With hybrid DFT (HSE06), we obtain for a Fe–In defect pair (Feᵢ–In_Si) in c-Si (charge 0, spin 3/2, about C2v symmetry, nucleus: Si with 4 Si at 2.34 to 2.36 Å, 4.57 Å from the atom with the most spin, mean of 4 alike) a spin density integrated over the atom's Voronoi cell of 0.008 electrons, a s-projected spin magnetization within the atom's PAW sphere of 0.001 electrons and a p-projected spin magnetization within the atom's PAW sphere of 0.004 electrons.